Calculated properties

We ran r²SCAN+rVV10//rev-vdW-DF2 on the surface reaction HCHO_ads → HCO_ads + H_ads on Ir(111) with 7.8 × 10¹⁴ cm⁻² of preadsorbed Cl (A = 1.03 nm²) (remark: not checked against measurements; the layer rearranges into a higher form than its reference, and a lower one may exist; an adsorbed state may be short-lived; the search may have missed a lower arrangement of the layer) and found that its energy of reaction with all species adsorbed separately is -0.21 eV.

When the reaction Si-O + CH3OH → Si-OCH3 + H-O of one molecule with one Si-O bond in amorphous Si2N2O (at one 1.64 Å bond picked as typical, with the attacked Si bonded to 1 O and 3 N, and the leaving O to 2 Si at an angle of 114° to the bond) is calculated with rev-vdW-DF2 on r²SCAN+rVV10 geometries (remark: the same calculation in r2SCAN+rVV10 missed its lab check on reaction energies; a learned potential made the glass; other bonds change too; the attacked bond doesn't fully break), the energy of the product minus that of the free molecule plus the empty glass is 2.69 eV.